* SiH4(a) → SiH3(a) + H(a) on the Mo(110) surface with a preadsorbed oxygen density of 8.0 atoms/nm², A = 1.12 nm²: optB88-vdW//rev-vdW-DF2 (remark: the same calculation in rev-vdW-DF2 missed its lab check on clean surfaces' barriers; the layer rearranges into a higher form than its reference, and a lower one may exist; the clean surface's value is doubtful; the top lies below the separated reactants or products) energy of the transition state less that on the clean surface, both relative to the gas 0.58 eV
* the reaction NH3* → NH2* + H* on Ru(10-15) precovered with 8.9 O per nm², 1.35 nm² cell: rev-vdW-DF2 (remark: this method missed its lab check on clean surfaces' barriers; the barrier may be too high, as the path starts above the reactants' lowest state; the layer rearranges into a higher form than its reference, and a lower one may exist; the search may have missed a lower arrangement of the layer) energy of the transition state less that on the clean surface, both relative to the gas 0.63 eV
* RhH(PF3)4(a) → RhH(PF3)3(a) + PF3(a) on phosphorus-precovered rhodium (111) at 5.1 P nm⁻², A = 1.57 nm²: optB88-vdW//rev-vdW-DF2 (remark: the same calculation in rev-vdW-DF2 missed its lab check on clean surfaces' barriers; it binds differently on the clean surface; the clean surface's cell may differ in width; the clean surface's value is doubtful) energy of the transition state less that on the clean surface, both relative to the gas 1.41 eV